Crystal & Symmetry & System & Method & Remark & E_form [eV] \\
\hline
KNiRhCl6 & P312 & neutral Ni interstitial, 27-atom cell, from the pure elements & r2SCAN meta-GGA & doubtful: it includes the strain energy of another functional's geometry & 2.15 \\
As4 Ga1 In4 Sb1 & Cm & neutral arsenic vacancy defect (site 1 of 4), 30-atom cell, μi = μi(pure element) & GGA-PBEsol & doubtful & 2.31 \\
LaY2Fe9 & R-3m & neutral Y vacancy, 36-atom cell, from the pure elements & HSE06 hybrid DFT & doubtful: it includes the strain energy of another functional's geometry & 1.61 \\
Al1 As1 Ga2 P2 & P3m1 & neutral phosphorus on the arsenic site (next to 1 Al and 3 Ga), 36-atom cell, μi = μi(pure element) & GGA-PBEsol & - & -0.25 \\